Compound & Functional & Remark & Segregation energy from its most stable site in bulk Cu (negative if bound) [eV] \\
\hline
Cl diffusion along the Σ13 (431)[-111] symmetric tilt grain boundary in fcc Cu & RPBE & the same calculation in r2SCAN missed its lab check & -1.10 \\